With r²SCAN, we obtain for EuCs2P2O7 [C2/c] a magnetic moment on the europium atom of 6.77 Bohr magnetons.